Relaxed structures from a DFT study of the aqueous cleavage of the Sn-O bond of Sn(CH3)(OH)2-OSn(OH)2CH3 (a cluster model of a tin-oxo resist) by H3PO4; 3 further explicit waters

They can include metastable forms and fragments. Learned potentials proposed many of the starting structures.

An intermediate (2 C, 19 H, 12 O, 1 P and 2 Sn atoms, singlet), relaxed in B3LYP-D4 in a continuum of water:
36
pbc="F F F"
C -2.104 3.581 0.589
Sn -1.811 1.487 0.389
O 1.526 -0.343 -2.391
O -0.841 1.481 2.521
O -0.093 0.699 -0.273
Sn 0.314 -1.228 -0.685
C 0.597 -3.218 -1.369
O -1.523 -1.07 -2.019
O -2.778 -0.054 1.299
O 2.051 -1.119 0.542
P 2.175 -0.178 1.8
O 3.515 -0.295 2.452
O 0.956 -0.428 2.695
O 2.042 1.311 1.194
O 3.941 -0.91 -1.455
O -0.775 -1.777 1.204
O -2.872 0.989 -1.348
H -2.873 3.738 1.358
H -2.435 3.972 -0.382
H -1.151 4.03 0.896
H 2.503 -0.467 -2.198
H -0.372 2.309 2.713
H 1.469 -3.631 -0.847
H -0.31 -3.79 -1.13
H 0.763 -3.188 -2.453
H 1.387 0.617 -2.466
H -1.628 -1.249 1.288
H -3.526 -0.345 0.752
H -0.152 0.751 2.635
H -2.854 1.697 -2.012
H 4.547 -0.165 -1.324
H 3.469 -1.017 -0.595
H -0.179 -1.384 1.912
H -2.133 -0.263 -1.834
H -2.082 -1.863 -2.057
H 1.237 1.318 0.599

An intermediate (2 C, 19 H, 12 O, 1 P and 2 Sn atoms, singlet), relaxed in B3LYP-D4 in a continuum of water:
36
pbc="F F F"
C 1.705 2.99 -1.44
Sn 0.379 1.358 -1.206
O 1.973 0.126 2.179
O -0.598 0.484 -2.741
O -0.087 0.645 0.587
Sn -1.616 -0.527 1.106
C -2.397 -0.774 3.063
O -1.515 2.588 -0.897
O -2.967 0.722 0.136
O -1.353 -4.183 -1.383
P -0.918 -2.757 -1.266
O -1.887 -1.964 -0.298
O -1.108 -2.075 -2.699
O 0.523 -2.525 -0.804
O 0.169 -1.979 1.758
O 3.797 -0.05 0.172
O 1.75 -0.324 -1.486
H 2.706 2.589 -1.643
H 1.689 3.566 -0.506
H 1.344 3.597 -2.281
H 2.036 0.711 2.949
H -1.427 0.944 -2.95
H -1.627 -0.439 3.771
H -3.308 -0.169 3.151
H -2.613 -1.841 3.201
H 3.255 0.014 0.999
H -3.701 0.98 0.715
H -2.206 1.944 -0.504
H 0.893 -1.42 2.117
H 2.567 -0.255 -0.904
H 0.491 -2.285 0.863
H 1.224 0.475 1.618
H -0.899 -1.089 -2.713
H 4.331 -0.852 0.274
H -1.904 2.975 -1.699
H 1.296 -1.2 -1.238

An intermediate (2 C, 19 H, 12 O, 1 P and 2 Sn atoms, singlet), relaxed in B3LYP-D4 in a continuum of water:
36
pbc="F F F"
C -2.353 2.818 1.457
Sn -1.193 1.264 0.567
O 0.257 2.868 -0.248
O 0.263 0.74 1.953
O -0.08 0.103 -0.778
Sn 0.753 -1.875 -0.835
C 1.329 -3.921 -0.644
O 0.675 -1.701 -2.868
O -2.338 -0.439 0.823
O 2.606 -0.934 -0.553
P 3.062 0.557 -0.408
O 4.53 0.705 -0.661
O 2.814 0.954 1.134
O 2.143 1.439 -1.267
O 0.647 -1.76 1.459
O -1.449 -2.304 -0.65
O -2.313 1.632 -1.459
H -2.488 3.621 0.721
H -1.805 3.185 2.335
H -3.321 2.393 1.754
H 1.106 2.45 -0.611
H 0.09 1.066 2.85
H 0.637 -4.417 0.048
H 1.283 -4.391 -1.636
H 2.354 -3.954 -0.251
H 0.525 3.493 0.445
H -1.63 -3.17 -0.249
H -3.287 -0.247 0.782
H 1.861 0.909 1.431
H -2.421 2.569 -1.698
H -0.071 -2.301 1.826
H 0.49 -0.817 1.788
H -1.902 -1.597 -0.052
H -1.856 1.217 -2.211
H 0.415 -0.81 -3.148
H 0.666 0.656 -1.145

The products' complex (2 C, 19 H, 12 O, 1 P and 2 Sn atoms, singlet), relaxed in B3LYP-D4 in a continuum of water:
36
pbc="F F F"
C 3.611 -2.976 0.235
Sn 2.022 -1.655 -0.254
O 2.14 -1.305 -2.302
O 2.198 0.34 0.034
O 0.125 -2.372 -0.399
Sn -1.504 1.289 0.783
C -3.232 1.352 2.027
O -1.86 -1.041 0.719
O 0.167 0.744 1.876
O 1.276 1.925 -1.772
P -0.102 1.293 -2.221
O -0.995 2.308 -2.85
O -0.71 0.593 -0.983
O 0.244 0.139 -3.237
O -3.052 2.051 -1
O -0.729 3.176 0.641
O 1.349 -1.566 1.987
H 3.198 -3.788 0.849
H 4.038 -3.366 -0.697
H 4.362 -2.408 0.801
H 2.3 -2.118 -2.805
H 1.573 0.627 0.743
H -3.531 2.404 2.131
H -2.96 0.926 3.003
H -4.028 0.764 1.554
H 0.792 -0.732 2.093
H 0.366 1.387 2.575
H 1.742 1.322 -1.086
H -1.091 -1.55 0.315
H -2.477 2.289 -1.768
H -3.534 2.86 -0.764
H -0.121 -2.457 -1.335
H 1.001 -0.484 -2.906
H -1.34 3.77 0.18
H -2.021 -1.433 1.591
H 0.784 -2.312 2.243

The products' complex (2 C, 19 H, 12 O, 1 P and 2 Sn atoms, singlet), relaxed in B3LYP-D4 in a continuum of water:
36
pbc="F F F"
C 3.161 -2.698 0.241
Sn 1.878 -1.03 -0.033
O 0.306 -1.203 -1.321
O -0.254 -3.867 -1.799
O 2.817 0.315 -1.301
Sn -2.095 1.338 0.674
C -4.151 1.629 0.24
O -1.623 2.928 1.864
O -1.369 -0.035 1.977
O 1.186 2.878 0.495
P 0.411 2.876 -0.886
O -0.045 4.246 -1.232
O -0.717 1.809 -0.773
O 1.405 2.329 -1.98
O -2.123 -0.599 -0.581
O 1.823 0.52 1.273
O 0.254 -1.94 1.304
H 3.307 -2.844 1.32
H 2.665 -3.571 -0.205
H 4.114 -2.489 -0.26
H 0.484 -0.703 -2.134
H -0.513 -4.21 -0.931
H -4.508 2.482 0.83
H -4.693 0.711 0.502
H -4.239 1.834 -0.836
H -0.663 3.068 1.91
H -1.016 0.413 2.764
H 1.457 1.944 0.816
H 3.194 -0.119 -2.082
H 1.289 0.325 2.06
H -2.643 -0.51 -1.396
H -1.19 -0.855 -0.875
H 1.965 1.5 -1.719
H -0.056 -2.915 -1.637
H 0.598 -2.327 2.125
H -0.417 -1.228 1.583

The reactants' complex (2 C, 19 H, 12 O, 1 P and 2 Sn atoms, singlet), relaxed in B3LYP-D4 in a continuum of water:
36
pbc="F F F"
C 2.903 2.536 -0.63
Sn 1.201 1.333 -0.253
O 0.077 2.996 0.808
O -0.349 1.226 -1.55
O 0.871 0.235 1.349
Sn -0.849 -0.246 2.23
C -0.929 -0.956 4.23
O -1.489 1.749 2.378
O -2.306 -0.551 0.852
O -1.118 -3.433 -2.962
P -0.969 -2.301 -2.005
O -2.319 -2.144 -1.178
O -0.82 -0.953 -2.861
O 0.195 -2.365 -1.018
O 1.788 -0.474 -3.905
O -0.238 -2.376 1.548
O 1.971 -0.486 -1.225
H 2.549 3.506 -1.002
H 3.526 2.026 -1.376
H 3.443 2.659 0.318
H -0.397 3.619 0.234
H -1.125 1.719 -1.241
H 0.079 -1.289 4.511
H -1.266 -0.136 4.876
H -1.635 -1.797 4.264
H -0.899 -3.059 1.747
H -2.818 0.26 0.705
H -2.28 -1.506 -0.388
H 1.806 0.393 -4.338
H 1.315 -1.252 -1.112
H 0.836 -0.677 -3.783
H -0.609 2.59 1.464
H -0.678 -0.111 -2.312
H -0.083 -2.417 0.55
H -1.442 2.073 3.291
H 2.059 -0.394 -2.215

An intermediate (2 C, 19 H, 12 O, 1 P and 2 Sn atoms, singlet), relaxed in B3LYP-D4 in a continuum of water:
36
pbc="F F F"
C 1.478 1.644 2.68
Sn 0.704 1.337 0.731
O 1.703 0.58 -0.843
O -1.003 2.075 0.001
O -0.234 -0.594 1.116
Sn -1.58 -1.767 0.098
C -3.611 -1.755 0.701
O -0.863 -3.544 0.754
O 1.659 3.316 0.009
O -1.943 -0.035 -1.387
P -1.141 -0.705 -2.539
O -1.875 -0.976 -3.804
O 0.143 0.156 -2.88
O -0.658 -2.019 -1.772
O -0.3 4.125 -1.602
O 1.877 -2.049 1.816
O 1.995 -2.206 -0.918
H 1.218 0.772 3.292
H 2.566 1.759 2.59
H 1.02 2.559 3.078
H 1.924 -0.374 -0.732
H -1.437 1.367 -0.538
H -4.214 -2.067 -0.162
H -3.859 -0.728 0.999
H -3.722 -2.456 1.537
H 2.032 -2.27 0.868
H 1.866 3.944 0.721
H 1.046 3.796 -0.62
H 0.744 0.372 -2.09
H 2.635 -2.598 -1.53
H -0.754 3.413 -1.079
H -0.76 4.948 -1.375
H 1.687 -2.895 2.25
H 1.117 -2.262 -1.36
H 0.061 -3.679 0.489
H 0.482 -1.185 1.501

An intermediate (2 C, 19 H, 12 O, 1 P and 2 Sn atoms, singlet), relaxed in B3LYP-D4 in a continuum of water:
36
pbc="F F F"
C 2.044 2.742 3.073
Sn 0.899 1.934 1.483
O 2.008 2.318 -0.239
O -0.73 2.74 0.659
O 0.897 -0.081 1.003
Sn -0.714 -1.188 0.025
C 0.065 -3.115 0.481
O -1.93 -0.607 1.565
O -2.528 -1.987 -1.039
O -1.167 0.563 -1.082
P -0.202 0.385 -2.327
O -0.92 0.376 -3.643
O 0.833 1.567 -2.35
O 0.486 -0.953 -1.928
O -0.564 1.017 3.068
O -3.143 -1.085 -3.406
O 2.916 -0.817 -0.647
H 2.521 1.902 3.595
H 2.795 3.419 2.647
H 1.36 3.277 3.744
H 2.904 1.949 -0.197
H -1.03 2.115 -0.036
H -0.069 -3.28 1.558
H 1.129 -3.116 0.214
H -0.488 -3.864 -0.102
H -2.333 -0.537 -3.598
H -2.771 -1.656 -1.969
H -2.555 -2.958 -1.075
H 1.323 1.822 -1.469
H 3.253 -1.711 -0.486
H -1.12 1.687 3.498
H -1.193 0.399 2.569
H -3.142 -1.793 -4.069
H 2.182 -0.932 -1.295
H -2.755 -0.209 1.245
H 1.739 -0.323 0.528
